Within r2SCAN+rVV10, an m-HfO₂ (1̄11) slab in vacuum (P21/c, 6 cation layers) (with 2 H2O taken up on each face, doped with 1 Al for Hf and 1 interstitial H per 44 Å² cell, dopants in the second cation layer) (remark: not checked against measurements; sensitive to the arrangement of H; the k-mesh can miss a band edge) is found to have a depth of the valence band maximum below the vacuum level of the face near the dopants of 6.41 eV, an energy from the valence band maximum to the vacuum level at the far face of 6.54 eV, a depth of the conduction band minimum below the vacuum level of the face near the dopants of 1.79 eV, an electron affinity (EA) at the face farther from the dopants of 1.92 eV and a theoretical VBM–CBM gap (counting any surface states) of 4.62 eV.
An O atom (neighbours Zn at 1.98 Å (which has 4 O), Zn at 2.01 Å (4 O), Zn at 2.02 Å (4 O), Zn at 2.14 Å (4 O), Zn at 2.24 Å (4 O); 2.37 Å from the defect) at an O vacancy (charge +2; the missing O was bonded to 4 Zn; nearest metals Zn at 1.7 Å, Zn at 2.4 Å, Zn at 2.7 Å, Zn at 2.9 Å and In at 3.1 Å) in amorphous In-Zn oxide (In:Zn = 1:5) was studied in LAK ΔSCF on r2SCAN geometries (remark: not checked against measurements; a learned potential made the glass; includes a lasting rearrangement of the glass; without the cell's charged background, about 0.2 eV higher per unit of positive charge), where its O 1s core-level shift (CLS) from the mean O binding energy in the pristine film equals 0.51 eV.
A Hf atom (in Cl2Hf; bonded to 2 Cl, and to 2 O of the surface) of the adsorbed product of the step O-HfCl3* + H → O-HfCl2* + HCl (earlier: HfCl4 binds at O-H and loses Cl as HCl) on SiO₂(101) (α-cristobalite, single SiOH: 4.9 nm⁻²) (coverage = 0.61/nm2) was studied in PBEsol ΔSCF on r2SCAN+rVV10 geometries (remark: not checked against measurements; the product may have lower forms; about the mean of a spin-split line; less sure for a transition metal in a compound), where its Hf 4f7/2 binding energy shift relative to Hf bonded to 4 Cl in gas-phase HfCl₄ equals -1.87 eV.
the reaction cyclo[C(CH)CCCHCH]* → CHCCHCHCC* on Al-terminated D023-ZrAl3(110) was studied in harmonic transition-state theory on r2SCAN+rVV10//rev-vdW-DF2 (remark: the same calculation in rev-vdW-DF2 missed its lab check on barriers), where its log10 of the forward rate coefficient in s⁻¹ at 200 °C equals -4.2, its log10 of the forward rate coefficient in s⁻¹ at 300 °C equals -1.1, its log10 of the forward rate coefficient in s⁻¹ at 400 °C equals 1.0 and its log10(k_−1/s⁻¹), reverse step, T = 300 °C equals 4.5.
Within r2SCAN ΔSCF, an O atom (bonded to 2 Hf at 2.02 to 2.15 Å and 1 Zr at 2.03 Å; 3.1 Å from the defect's centre; 4.2 Å into the orthorhombic Hf0.5Zr0.5O2 from the electrode's outer plane that the polarization points away from) at Si on Zr's site (3.2 Å into the orthorhombic Hf0.5Zr0.5O2 from the electrode's outer plane that the polarization points away from) in a stack of orthorhombic-phase Hf₀.₅Zr₀.₅O₂ with TiN(111) top and bottom electrodes and 5.6 O atoms added per nm² (remark: atoms' shifts narrowly missed their lab check; one small model of the interface; the oxide has a head-to-head domain wall) is found to have an O 1s chemical shift relative to the same atom in the absence of the defect of -0.55 eV.
Within r2SCAN, an In atom (bonded to 4 O; 3.42 Å from the defect) at interstitial H (charge -1; as H on metal; nearest metals Zn at 1.6 Å, In at 2.2 Å, Zn at 2.4 Å, In at 3.1 Å and Zn at 3.1 Å) in a-InZnO (In:Zn = 1:2) (remark: not checked against measurements; a learned potential made the glass; usually not the lowest form at this charge; without the cell's charged background, about 0.2 eV higher per unit of positive charge; with the core hole its sign may differ) is found to have an initial-state In 1s core-level shift (CLS) from the mean In binding energy in the defect-free film of 0.40 eV and an initial-state ΔBE(In 1s) vs. the same atom without the defect of 0.01 eV.
Within B3LYP-D4/C-PCM, the reaction of SiF₃-OH with water, assisted by H₃PO₄, that cleaves its Si-O bond in aqueous solution (associative pathway, 3 additional explicit waters, etchant concentration 1 mol/L) (remark: this method missed its lab check) is found to have a ΔG at 25 °C from the lower to the upper of the two points defining the ωB97M-V barrier of 29.3 kJ mol⁻¹.
An O atom (neighbours In at 2.08 Å (which has 5 O), Zn at 2.11 Å (4 O), In at 2.20 Å (5 O), In at 2.36 Å (6 O); 2.85 Å from the defect) at an O vacancy (charge 0; the missing O was bonded to 2 In and 1 Zn; nearest metals Zn at 1.7 Å, In at 2.1 Å, In at 2.5 Å, Zn at 2.7 Å and In at 3.0 Å) in amorphous In-Zn oxide (In:Zn = 5:1) was studied in HSE06 ΔSCF on r2SCAN geometries (remark: not checked against measurements; a learned potential made the glass; it may ionize in a larger cell), where its O 1s core-level shift (CLS) from the mean O binding energy in the pristine film equals 0.25 eV.
GaSb (F4̄3m) (under uniaxial strain perpendicular to (100), in-plane lattice parameters fixed) was studied in r2SCAN, where its true stress at 36% tensile strain equals 13.7 GPa, its true stress at 39% tensile strain equals 13.5 GPa and its true stress at 42% tensile strain equals 13.1 GPa.
chlorine interstitial defect in amorphous In-Ga-Zn oxide of metal composition In:Ga:Zn = 3:2:1 (site-averaged) was studied in HSE06 (relaxed in HSE06) (remark: a learned potential made the glass; not checked against measurements; a lower hop is often missed; one hop doesn't show how mobile it is), where its minimum Cl jump barrier, charge state -1 equals 1.32 eV.
Within r2SCAN with half a core hole, an O atom (neighbours Ga at 1.86 Å (which has 4 O), In at 2.09 Å (5 O), In at 2.22 Å (5 O); 2.57 Å from the defect) at an O vacancy (charge 0; the missing O was bonded to 3 In and 1 Ga; nearest metals Ga at 1.6 Å, In at 2.0 Å, In at 2.3 Å, In at 2.7 Å and Ga at 3.4 Å) in a-InGaO (In:Ga = 3:1) (broadening of 1 eV, energy axis shifted so the ZnO peak matches experiment) (remark: such values missed their lab check; a learned potential made the glass; it may ionize in a larger cell) is found to have an O K-edge absorption onset at a cross section of 0.25 Mb of 531.10 eV, an O K-edge XAS centroid (528–548 eV) of 538.09 eV, a photon energy of the 1st of 3 absorption maxima at the oxygen K edge of 534.3 eV, an O K-edge XAS peak position (peak 2 of 3) of 537.4 eV and an O K-edge photoabsorption peak location (no. 3 of 3) of 540.1 eV.
(111) cleavage through a layer of substitutional Bi on Cu sites in Cu (Fm3̄m) (Bi areal density 9.04 nm⁻², i.e. 1 per 2 in-plane primitive cells, uncharged cell, interlayer spacing 2.06 Å at the cut) was studied in PBEsol on rescaled r2SCAN geometries (remark: the same calculation in r2SCAN missed its lab check; the guests by themselves already part the crystal), where its segregation energy per Bi atom from the bulk to the relaxed fracture surface (negative for an embrittler) equals -1.49 eV and its change in relaxed work of separation ΔW_sep/W_sep,0 relative to the pure crystal equals -66.0 %.
Within RPBE//rev-vdW-DF2, SiHCl₃* dissociation to SiCl₃* + H* on the (111) face of Si-terminated CoSi₂ carrying 3.6 CO per nm² (surface cell area 1.12 nm²) is found to have a transition-state energy relative to the gas-phase reactant of 1.30 eV and a difference in gas-referenced transition-state energy between the covered and clean surfaces (covered − clean) of 0.35 eV.
Within transition-state theory with Eckart tunneling on PBE0-D3(BJ)//ωB97X-D3(BJ), the gas-phase ligand exchange Co(CH2CHCH2)(CO)3 + Al(C2H5)3 → Co(C2H5)(CO)3 + Al(CH2CHCH2)(C2H5)2 (remark: not checked against measurements; a lower saddle may exist) is found to have a log10(k_∞/cm³ molecule⁻¹ s⁻¹) at 100 °C of -24.6, a log10(k_∞/cm³ molecule⁻¹ s⁻¹) at 200 °C of -22.9, a log10(k_∞/cm³ molecule⁻¹ s⁻¹) at 300 °C of -21.7 and a log10(k_∞/cm³ molecule⁻¹ s⁻¹) at 400 °C of -20.9.
a supported Nb_3 cluster on bare MgO(100) (most stable isomer lying flat on the surface) was studied in r2SCAN+rVV10, where its d_min(Nb-Nb) in the cluster equals 2.31 Å, its d_min to surface O equals 2.25 Å, its Q_Bader of the cluster equals -0.06 e, its net spin magnetization of the cluster by Hirshfeld partitioning equals 2.7 Bohr magnetons and its binding energy of the cluster to the surface, relative to the free cluster in the same frozen geometry (positive if bound) equals 3.56 eV.
Within optB88-vdW//rev-vdW-DF2, Ir(cyclo[CCHCHCHCH]) adsorbed on Al/Ir-terminated IrAl(110) precovered with 4.9 AlCl per nm² (surface cell area 1.02 nm²) (remark: the same calculation in rev-vdW-DF2 missed its lab check on clean surfaces; the layer rearranges into a higher form than its reference, and a lower one may exist; an adsorbed state may be short-lived) is found to have a formation energy, ΔE_form, using solid Ir, CH₄ gas and H₂ gas as references of 5.15 eV and a ΔE_ads relative to the clean surface (positive = weaker adsorption) of -1.09 eV.
Within ωB97M-V/SMD//B3LYP-D4, the aqueous cleavage of the Si-O bond of Si(CH2CH2CF3)(CH3)2-OSiH3 (a cluster model of a silylated oxide or low-k film) by acid hydrolysis with H3O⁺ (3 further explicit waters, etchant at 1 mol/L, associative path) (remark: this method missed its lab check; probably too high, as the hydronium must stay beside the bond) is found to have a gas-phase electronic contribution to the activation free energy at 25 °C of 4.6 kJ mol⁻¹, a continuum solvation contribution to the Gibbs energy of activation at 25 °C of 26.5 kJ mol⁻¹, a contribution of the zero-point energy change to the free energy of activation at 25 °C of 8.5 kJ mol⁻¹, a thermal enthalpy contribution to the Gibbs free energy of activation at 25 °C of -1.1 kJ mol⁻¹ and an entropic contribution (−TΔS‡) to the Gibbs free energy of activation at 25 °C of 59.2 kJ mol⁻¹.
Within rev-vdW-DF2, N2 adsorbed on Ru(0001) precovered with 9.8 O per nm² (1.02 nm² cell) is found to have a q_Bader(ads) of -0.11 e, a work-function difference between the surface with and without the adsorbate of -0.10 eV and an upper end of the adsorbate's harmonic vibrational spectrum of 2196 cm-1.
Within r2SCAN-D4//rev-vdW-DF2, solid Os(C11H16)(acac)2 (C11H16 has SMILES CC1=CCC2CC1CC=C2C) (molecular solid, space group: C2/c, formula units per primitive cell: 4, packing: hypothetical, from the Ru analog) (remark: the same calculation in rev-vdW-DF2 missed its lab check on differences between like compounds) is found to have a ΔE_sub (static, no vibrations) of 115.7 kJ mol⁻¹, a latent heat of sublimation at 298 K, estimated by subtracting 2RT from the static energy of 110.7 kJ mol⁻¹ and a D4 contribution to ΔE_sub (static) of 84.9 kJ mol⁻¹.
An O atom (bonded to 1 Ga and 3 Zn; 2.85 Å from the defect) at interstitial H (charge +1; as a hydroxyl; nearest metals Zn at 2.3 Å, Ga at 2.5 Å, Ga at 2.6 Å, In at 2.6 Å and In at 2.9 Å) in amorphous multicomponent oxide with In, Ga and Zn cations in a mole ratio of 2:1:3 was studied in LAK on r2SCAN geometries (remark: such values missed their lab check; a learned potential made the glass), where its ¹⁷O quadrupolar coupling constant C_Q equals -2.74 MHz.
Within HSE06, B on Si's site next to C on N's site in β-Si3N4 (P63/m) (on the N site with 3 Si neighbours at a mean 1.73 Å, net spin 0 μB at charge 0 and 1 μB at charge -1) is found to have a configuration coordinate displacement ΔQ for the 0/-1 transition of 3.32 amu^½ Å and a max. atomic displacement, 0/-1 of 0.56 Å.
Within r2SCAN+rVV10 on rescaled r2SCAN geometries, F at a vacancy trap on the B sublattice of TaB₂ (P6/mmm) (F coordinated by 1 B) (remark: not checked against measurements; the real crystal is probably full of vacancies, unlike this ideal one) is found to have a binding energy E_b between the vacancy and the F interstitial (zero-point vibrations omitted, positive if binding is favourable) of 1.83 eV and an E_b(F–vacancy) for interstitial F (positive = bound, incl. r²SCAN ZPE) of 1.83 eV.
Within r2SCAN+rVV10, one H atom on free-standing monolayer 1H-MoS2 with two S vacancies, one in each face and as close as they can be (remark: barely checked against measurements) is found to have an adsorption energy at the most favorable site (isolated-atom reference, positive if exothermic) of 2.79 eV, an adsorption energy referenced to ½ H₂, at the deepest site of -0.46 eV and a ΔE vs a pristine-sheet adatom (deepest site) of -2.03 eV.
The H-Cl pair (Hᵢ–Cl_O) in monoclinic ZrO₂ (P2₁/c) (charge +1, spin 1/2, on the O site with 3 Zr at a mean 2.09 Å, about C1 symmetry, nucleus: O with 4 Zr at 2.14 to 2.27 Å, 2.2 Å from the atom with the most spin) was studied in DD-PBE0 on HSE06 geometries (remark: this charge is never the stable one), where its isotropic ¹⁷O hyperfine constant A_iso equals 2.14 MHz, its electron–nuclear dipolar coupling constant T for ¹⁷O (A∥ = A_iso + 2T) equals -2.77 MHz, its e²qQ/h for ¹⁷O equals -0.76 MHz and its spin-up minus spin-down electron count in the atom's Voronoi cell equals 0.031 electrons.
an O vacancy with added F near the interface of Si4O5N2 on Si(001) (4.7 Å into the amorphous Si4O5N2 from interface 1) was studied in HSE06 (remark: one site in one model), where its M_tot (spin) for charge state +1 equals 0.00 Bohr magnetons, its closest-neighbor bond length of the F atom, to Si, charge state +1 equals 1.591 Å and its q_IAO(F), charge state +1 equals -0.55 e.
Within ωB97M-V/SMD//B3LYP-D4, the aqueous cleavage of the Si-O bond of Si(C(CH3)3)(CH3)2-OSiH3 (a cluster model of a silylated oxide or low-k film) by HF (3 further explicit waters, etchant at 1 mol/L, direct path with no adduct) (remark: this method missed its lab check; the change with temperature is unreliable) is found to have a largest free energy barrier at 80 °C measured from the reactants or any preceding minimum of 129.5 kJ mol⁻¹ and a log10 of the Eyring rate constant per bond (s⁻¹) at 80 °C and 1 M etchant of -6.3.
An O atom (bonded to 4 In; 3.93 Å from the defect) at interstitial H (charge -1; as H on metal; nearest metals In at 1.9 Å, In at 2.0 Å, In at 2.8 Å, In at 3.0 Å and In at 3.3 Å) in In₂O₃ (amorphous) was studied in r2SCAN (remark: such values missed their lab check; a learned potential made the glass; usually not the lowest form at this charge), where its ¹⁷O quadrupolar coupling constant C_Q equals -1.94 MHz and its quadrupolar asymmetry equals 0.76.
Within BEEF-vdW on rev-vdW-DF2 geometries, an ordered monolayer of the phosphonic acid C8H19O3P (R-PO(OH)2 → RPO3* + H2, R = octyl) on bare Ir(111) (remark: not checked against measurements; a thicker slab probably binds a little more strongly; a small difference, which magnifies errors) is found to have a reaction energy ΔE_r per molecule inserted into the monolayer (from 3.93 to 4.49 molecules/nm², negative if downhill) of -0.3 eV and a reaction energy ΔE_r per molecule inserted into the monolayer (from 4.49 to 5.24 molecules/nm², negative if downhill) of 0.0 eV.
The reaction Zn(C2H5)2(g) → ZnC2H5* + C2H5* (dissociative adsorption; ZnC2H5 goes to the P atom and C2H5 to the Ga atom) at the two atoms of one dimer (bare Ga and bare P) on clean GaP(001)-2×4 with mixed dimers (2.36 nm² cell) was studied in r2SCAN+rVV10 (remark: this method missed its lab check on barriers; no saddle was found; the barrier from the intact adsorbed state is unknown), where its forward barrier relative to the initial state of the path equals 0.00 eV.
the aqueous reaction Si(NH₂)(OH)₂-NHSiH₃ + HF + H₃PO₄ (Si–N cleavage, silicon nitride cluster model) (reactants plus 3 explicit H2O, preformed etchant complex conc. 1 M, associative mechanism) was studied in r2SCAN-D4/SMD//B3LYP-D4 (remark: this method missed its lab check; probably overstates the barrier, as another protonated group would leave first; ωB97M-V's Si-N barriers are far below those from measured etch rates), where its largest free energy barrier at 25 °C measured from the reactants or any preceding minimum equals 54.1 kJ mol⁻¹ and its log10 of the pseudo-first-order Eyring rate constant per bond in s⁻¹ at 25 °C and 1 mol/L preassociated etchant equals 3.3.
Within r2SCAN+rVV10//rev-vdW-DF2, I adsorbed on the Ni/Si-terminated (111) surface of NiSi with 6.9 preadsorbed Cl atoms per nm² (surface cell area 1.16 nm²) (remark: the same calculation in rev-vdW-DF2 missed its lab check on clean surfaces) is found to have a binding energy to the surface (negative if bound) of -2.22 eV and a ΔE_ads relative to the clean surface (positive = weaker adsorption) of 0.69 eV.
Within r2SCAN, GaAlAs₂ (P-4m2) with a substitutional S concentration of 6.8×10²⁰/cm³ (3.12% of As lattice sites) (neutral dopants arranged periodically in an ordered alloy, cell fixed to the undoped r2SCAN cell) (remark: the same calculation in HSE06 missed its lab check) is found to have a change in optical m* on switching on spin-orbit coupling for the pristine host in the rigid-band approximation (RBA) at the same n-type carrier density of 0.0 %.